DFT results

intermetallic LuY2FeCo8 (R3m, no. 160) was studied in r2SCAN meta-GGA, where its electronic density of states near the Fermi level (within about 0.4 eV) equals 0.824 states/eV per atom, its DOS spin polarization near EF equals -54.24 %, its highest spin moment of any atom equals 2.839 μB and its alloy formation enthalpy from the R-3m parent compounds LuY2Fe9 and LuY2Co9 equals -25.86 meV per atom.
Within DFT (PBEsol), a neutral Sc vacancy (site 1 of 3) in YSc5S6 (C2/m) (36-atom cell) is found to have an electronic density of states near the Fermi level (within about 0.4 eV) of 0.471 states/eV per atom.
Within BEEF-vdW, neutral antisite Mn on the Te sublattice in MnTe2 (manganese telluride) (Cmcm, no. 63) (periodic cell with 24 atoms) is found to have an electronic density of states near the Fermi level (within about 0.4 eV) of 0.366 states/eV per atom, a DOS spin polarization near EF of -4.13 %, a cell spin magnetic moment of 3.989 μB and a highest spin moment of any atom of 3.874 μB.
Within HSE06 hybrid DFT, SrPdAuAsBi (P4/nmm, no. 129) is found to have an electronic density of states near the Fermi level (within about 0.4 eV) of 0.358 states/eV per atom.
Within optB88-vdW, Mg6Pd2AlGa (Pmm2) is found to have an electronic density of states near the Fermi level (within about 0.4 eV) of 0.364 states/eV per atom.
Within HSE06 hybrid DFT, Cd replacing Zn (site 3 of 5) in intermetallic Ba2AgZn7 (P-4m2, no. 115) (1 in every 28 substituted) is found to have an electronic density of states near the Fermi level (within about 0.4 eV) of 0.545 states/eV per atom.
Within r2SCAN meta-GGA, CaNiAsN (P4/nmm, no. 129) is found to have an electronic density of states near the Fermi level (within about 0.4 eV) of 0.364 states/eV per atom.
Within DFT-LDA, Ga replacing Hf (6-fold site) in Hf2TaS5Te (P3m1, no. 156) (1 in every 8 substituted) is found to have an electronic density of states near the Fermi level (within about 0.4 eV) of 0.386 states/eV per atom.
A sheet of TiNiSnS3 was studied in HSE06 hybrid DFT, where its electronic density of states near the Fermi level (within about 0.4 eV) equals 0.190 states/eV per atom.
A neutral S vacancy (site 2 of 3) in NbW3S3Se5 (Pm) (24-atom cell) was studied in HSE12s (remark: doubtful: the k-mesh, or the interpolation on it, may be too coarse), where its electronic density of states near the Fermi level (within about 0.4 eV) equals 0.222 states/eV per atom.
A neutral Sb vacancy in Ni9Zn2Sb (P4/mmm) (48-atom cell) was studied in r2SCAN+rVV10, where its electronic density of states near the Fermi level (within about 0.4 eV) equals 0.812 states/eV per atom, its DOS spin polarization near EF equals -54.72 %, its cell spin magnetic moment equals 14.95 μB and its highest spin moment of any atom equals 0.549 μB.
Ta2MoN3 (tantalum molybdenum nitride) (Pmc2_1, no. 26) was studied in r2SCAN+SOC, where its electronic density of states near the Fermi level (within about 0.4 eV) equals 0.411 states/eV per atom.
Within r2SCAN+SOC, Sc5Se4 (I4/m) is found to have an electronic density of states near the Fermi level (within about 0.4 eV) of 0.807 states/eV per atom.
A neutral vacant Ru site in LaRu2SiAs (I4mm, no. 107) (periodic cell with 25 atoms) was studied in optB88-vdW, where its electronic density of states near the Fermi level (within about 0.4 eV) equals 0.513 states/eV per atom.
Within optB88-vdW, a neutral O interstitial in SnGe11 (Pm) (24-atom cell) is found to have an electronic density of states near the Fermi level (within about 0.4 eV) of 0.063 states/eV per atom.
Mn replacing Ni in intermetallic PtNi3 (P6_3/mmc, no. 194) (1 in every 18 substituted) was studied in r2SCAN meta-GGA, where its electronic density of states near the Fermi level (within about 0.4 eV) equals 1.071 states/eV per atom, its DOS spin polarization near EF equals -69.63 %, its cell spin magnetic moment equals 19.89 μB and its highest spin moment of any atom equals 3.811 μB.
Al replacing Sn in SnSi7 (tin silicide) (P2_1/m, no. 11) (dopant: Al, 12.5%) was studied in SOGGA11, where its electronic density of states near the Fermi level (within about 0.4 eV) equals 0.147 states/eV per atom.
Y9Al3SO2 (P-3m1, no. 164) was studied in DFT (PBEsol), where its electronic density of states near the Fermi level (within about 0.4 eV) equals 0.593 states/eV per atom, its modulus of rigidity (Hill average) equals 47.15 GPa, its Young's modulus (Voigt–Reuss–Hill average) equals 119.2 GPa, its highest zone-center phonon frequency of the computed cell equals 436.4 1/cm, its alloy formation enthalpy from the Pm-3m parent compounds Y3AlO and Y3AlS equals 6.920 meV per atom and its νH equals 0.264.
Within r2SCAN+rVV10, Cd replacing Ag (site 1 of 2) in intermetallic CaAg6In6 (C2/m, no. 12) (1 in every 12 substituted) is found to have an electronic density of states near the Fermi level (within about 0.4 eV) of 0.301 states/eV per atom.
Within DFT (PBEsol), In2Ga13Al9N15P9 (P31m, no. 157) (long dopant–dopant distance) is found to have an electronic density of states near the Fermi level (within about 0.4 eV) of 0.079 states/eV per atom.
V6IrGe (vanadium iridium germanide) (Pm-3, no. 200) was studied in DFT (PBEsol), where its electronic density of states near the Fermi level (within about 0.4 eV) equals 1.032 states/eV per atom.
A (010) slab of IrB (iridium boride) (Pnma, no. 62) (7.7 Å thick) was studied in r2SCAN meta-GGA, where its electronic density of states near the Fermi level (within about 0.4 eV) equals 0.260 states/eV per atom.
BaInP (Pnma) was studied in HSE06 hybrid DFT, where its electronic density of states near the Fermi level (within about 0.4 eV) equals 0.126 states/eV per atom.
Within r2SCAN meta-GGA, NbS (niobium sulfide) (P-3m1, no. 164) is found to have an electronic density of states near the Fermi level (within about 0.4 eV) of 0.604 states/eV per atom.